DFT results

DFT-r2SCAN predicts that rhombohedral FrPuF₆ (R3̄, #148) has a volume of 20 Å³ per atom. DFT-r2SCAN gives hexagonal Y₃FeIn₂Al₃ (P6̄2m, #189) a log moment slope with log volume of 0.97 and a hydrostatic bulk modulus of 78.0 GPa. DFT-HSE06 gives monoclinic KLiTlCl₃ (P2₁/m, #11) a computed band gap of 4.8 eV. DFT-r2SCAN gives cubic Sr₂YbReO₆ (Fm3̄m, #225) a field gradient Vzz (Sr) of 0.41 ×10²¹ V/m², a field gradient's asymmetry (Sr) of 0.00, a quadrupole coupling size (Sr) of 3.05 MHz, a highest NQR line (Sr) of 0.508 MHz, a field gradient Vzz (O) of 1.97 ×10²¹ V/m² and a field gradient's asymmetry (O) of 0.00. r2SCAN+rVV10 predicts that monoclinic CdZnTeSe (Cc, #9) has a distance to the next valence band of 0.02 eV. DFT-r2SCAN predicts that monoclinic Sr₆Ge₂N (P2₁/c, #14) has a mean Bader basin volume (Sr) of 24.0 Å³, a mean Bader basin volume (Ge) of 57.5 Å³ and a mean Bader basin volume (N) of 21.1 Å³. DFT-r2SCAN gives monoclinic Sc₃Hf₄N₈ (C2/m, #12) a mean Bader basin volume (Sc) of 8.8 Å³, a mean Bader basin volume (Hf) of 10.6 Å³ and a mean Bader basin volume (N) of 14.1 Å³. DFT-r2SCAN gives FeRuRhSi (F-43m) a formation energy of -0.5 eV per atom. DFT-r2SCAN predicts that hexagonal SrCaPd₄Ge₂ (P6̄m2, #187) has a width of hyperbolic range of 0.28 eV and a mean interband ε2 from 800 to 2500 nm of 11. r2SCAN+rVV10 predicts that monoclinic C₁₃H₁₃Cl₂NO (P2₁, #4) has a mean Bader basin volume (C) of 9.6 Å³, a mean Bader basin volume (H) of 6.4 Å³, a mean Bader basin volume (O) of 12.7 Å³, a mean Bader basin volume (N) of 9.8 Å³ and a mean Bader basin volume (Cl) of 30.5 Å³. r2SCAN+U shifted to the HSE06 gap predicts that trigonal TlCaUBr₆ (P3̄1c, #163) has a refractive index at 589 nm (across c) of 1.90 and a refractive index at 589 nm (along c) of 1.88. r2SCAN+rVV10 predicts that C10H10O2S2 (P21) has a distance to the next valence band of 0.00 eV. DFT-r2SCAN predicts that trigonal Dy₂O₂S (P3̄m1, #164) has an electron mass (in the ab plane) of 0.61 m_e and an electron mass (along c) of 0.82 m_e. DFT-r2SCAN gives tetragonal V₂Co₂Au (P4/mbm, #127) a permittivity at 633 nm (ε1) of 11 and a permittivity at 633 nm (ε2) of 32. DFT-r2SCAN gives rhombohedral Ca₂Pt₆ZnB (R3̄m, #166) a states at the Fermi level of 0.32 per eV per atom. DFT-r2SCAN gives monoclinic HfO(SO₄) (C2/c, #15) an electron density of states mass of 6.6 m_e, an effective density of conduction states at 300 K of 4.2e+20 per cm³, a distance to the next conduction band of 0.00 eV, a hole mass of 4.4 m_e, a hole density of states mass of 11 m_e and an effective density of valence states at 300 K of 9.2e+20 per cm³.